Simulation summary

| crystal | case | functional | remark | energy referenced to the wurtzite polymorph [meV per formula unit] |
|---|---|---|---|---|
| rock salt Al0.67Sc0.33N with Zn on 2.08% of the cation sites and O on 2.08% of the anion sites | stress-free, one quasi-random Al31Sc16ZnN47O cell | PBEsol | the same calculation in r2SCAN+rVV10 missed its lab check | 35.8 |
| sphalerite-type AlN with Li and Hf occupying 2.08% and 4.17% of the cation sublattice, respectively | no applied stress, one SQS realization with cell contents Al45Hf2LiN48 | r2SCAN+rVV10 | not checked against measurements | 62.1 |
| sphalerite-type Al0.75Sc0.25N with Zn and Hf occupying 4.17% and 4.17% of the cation sublattice, respectively | no applied stress, one SQS realization with cell contents Al32Sc12Hf2Zn2N48 | LDA | not checked against measurements | 103.8 |
| AlN, layered hexagonal, buckling suppressed by constraint, cation-site dopants Zn (4.17%) and Sn (4.17%) | no applied stress, one SQS realization with cell contents Al44Zn2Sn2N48 | HSE06 on r2SCAN+rVV10 geometries | not checked against measurements | 245.3 |
| sphalerite-type AlN with Sr and Ge occupying 25% and 25% of the cation sublattice, respectively | no applied stress, one SQS realization with cell contents Al24Sr12Ge12N48 | r2SCAN | not checked against measurements | 127.0 |
| AlN, layered hexagonal, buckling suppressed by constraint, cation-site dopants Zn (4.17%) and Ge (4.17%) | no applied stress, one SQS realization with cell contents Al44Zn2Ge2N48 | r2SCAN+rVV10 | not checked against measurements | 252.6 |
| B3-type ZnO with Co at 8.33% cation-site occupancy | no applied stress, one SQS realization with cell contents Zn44Co4O48 | LDA | not checked against measurements; a structure has almost no gap, so the k-mesh may be too coarse; an electronic state is unsure | 7.9 |
| rocksalt-structured AlN with 4.17% of its cation sites taken by Be and 4.17% by Ti | no applied stress, one SQS realization with cell contents Al44Be2Ti2N48 | PBEsol | the same calculation in r2SCAN+rVV10 missed its lab check | 197.8 |
| rock salt AlN with Fe on 8.33% of the cation sites | stress-free, one quasi-random Al44Fe4N48 cell | LDA | the same calculation in r2SCAN+rVV10 missed its lab check; an electronic state is unsure | 103.8 |
| sphalerite-type GaN with Li and Nb occupying 16.7% and 16.7% of the cation sublattice, respectively | no applied stress, one SQS realization with cell contents Ga32Li8Nb8N48 | LDA | not checked against measurements | -17.6 |
| rock salt AlN with Mg on 25% of the cation sites and Hf on 25% of the cation sites | stress-free, one quasi-random Al24Mg12Hf12N48 cell | HSE06 on r2SCAN+rVV10 geometries | the same calculation in r2SCAN+rVV10 missed its lab check | -34.8 |
| layered hexagonal (held flat) GaN with Mg on 4.17% of the cation sites and Ta on 2.08% of the cation sites | stress-free, one quasi-random Ga45Mg2TaN48 cell | LDA | not checked against measurements | 427.0 |